We ran r²SCAN on orthorhombic AgAl$_{3}$PtRu (space group Amm2) and found that its electron-phonon coupling constant λ is 0.625 and its conduction-electron mean free path at 300 K is 3.637 nm.
When NbTa2W3 (space group P2/m) is calculated with r²SCAN, the electron-phonon coupling constant λ is 0.466 and the conduction-electron mean free path at 300 K is 9.576 nm.
When cubic CdInLi$_{2}$ (space group F$\bar{4}$3m) is calculated with r²SCAN, the electron-phonon coupling constant λ is 0.358 and the conduction-electron mean free path at 300 K is 16.06 nm.
We ran r²SCAN on cubic InLi$_{2}$Rh (space group F$\bar{4}$3m) and found that its electron-phonon coupling constant λ is 0.275 and its conduction-electron mean free path at 300 K is 13.55 nm.
When orthorhombic CaIrZn (space group Imma) is calculated with r²SCAN, the electron-phonon coupling constant λ is 0.967 and the conduction-electron mean free path at 300 K is 2.537 nm.
When orthorhombic AlSiSr (space group Cmcm) (same cell size and shape as CaAlSi) is calculated with PBEsol, the electron-phonon coupling constant λ is 0.459 and the conduction-electron mean free path at 300 K is 5.598 nm.
We ran PBEsol on bcc molybdenum ([110] axis strained uniaxially by +1%) and found that its electron-phonon coupling constant λ is 0.429 and its conduction-electron mean free path at 300 K is 12.64 nm. Experimentally, unstrained Mo (bcc, Im-3m) has an electron–phonon coupling constant of 0.41.
We ran PBEsol on Cu2Ni (space group Cmcm) (on the lattice of Cu2Al) and found that its electron-phonon coupling constant λ is 0.081 and its conduction-electron mean free path at 300 K is 29.26 nm.